Compound & Case & Method & Remark & Result \\
\hline
bare (111)-oriented palladium surface & ordered monolayer of the phosphonic acid C8H19O3P (R-PO(OH)2 → RPO3H* + ½ H2, R = octyl), 4.36 molecules/nm², 2 per cell & optB88-vdW on rev-vdW-DF2 geometries & this kind of calculation missed its lab check; r2SCAN+rVV10's magnetism here may be an artefact; such changes were mostly too negative; noisy by about 0.05 eV & Φ_coated − Φ_uncoated -1.32 eV \\
bare Nb(110) & ordered monolayer of the phosphonic acid C12H27O3P (R-PO(OH)2 → RPO3H* + ½ H2, R = dodecyl), 5.21 molecules per nm², 2 per cell & rev-vdW-DF2 & this kind of calculation missed its lab check; such changes were mostly too negative & Φ_coated − Φ_uncoated -2.38 eV \\
bare AlN(10-10) & ordered monolayer of the phosphonic acid C11H26NO3P (R-PO(OH)2 → RPO3H* + H*, R = 11-aminoundecyl, H* on a surface anion), 4.32 molecules per nm², 2 per cell & optB88-vdW on rev-vdW-DF2 geometries & this kind of calculation missed its lab check; such changes were mostly too negative; protons moved, so the layer isn't quite the equation's product; the molecules pull a cation off the surface, and may etch it & Φ_coated − Φ_uncoated (step in E_vac at zero band bending) -1.65 eV \\
bare (100)-oriented copper surface & ordered monolayer of the sulfonic acid C4H10O3S (R-SO3H → RSO3* + ½ H2, R = butyl), 3.94 molecules/nm², 1 per cell & rev-vdW-DF2 & this kind of calculation missed its lab check; such changes were mostly too negative & Φ_coated − Φ_uncoated -2.01 eV \\